We ran DFT (PBEsol) on neutral iron on the europium site in EuFe2P2 in I4/mmm (supercell of 25 atoms) and found that its average DOS within approximately ±0.4 eV of the Fermi level is 1.365 states/eV per atom, its spin polarization P close to the Fermi level is 50.49 %, its M_tot per cell is 28.71 Bohr magnetons and its max. atomic spin moment ms is 6.611 Bohr magnetons.